First-principles data

Q: What does PBEsol ΔSCF on r2SCAN+rVV10 geometries give for a surface Hf atom (bonded to 6 O, and to O of the adsorbate; 3.1 Å below the adsorbate-free surface's top heavy atom) beside reacted BuPO3H2 (split into C4H10O3P (on Hf) and H (on O)) on a-HfO₂ (6.7 OH/nm²) (at a coverage of 0.42/nm²) (remark: its lab check passed, but had no case like this; one small patch, and a learned potential made the glass; other products may be lower; less sure for a transition metal in a compound)?
A: The hafnium 4f7/2 core-electron binding energy shift (ΔCEBE) from the same level in the substrate is 0.46 eV.

Q: What does PBE0-D3(BJ)/SMD//B3LYP-D4 with no outer waters give for the aqueous conversion of [Ce(C2H5NO2)2(OH)2(H2O)4]²⁺ (dodecahedral, singlet, ligand bound by 2 carboxyl O, protonated at amine N ×2) to [CeO(C2H5NO2)2(H2O)3]²⁺ (octahedral, singlet, ligand bound by 2 carboxyl O, protonated at amine N ×2) (balanced by liquid water; ligand, in any protonation state: glycinate) (remark: not checked against measurements)?
A: The standard Gibbs free energy change at 25 °C is -4.0 kJ mol⁻¹.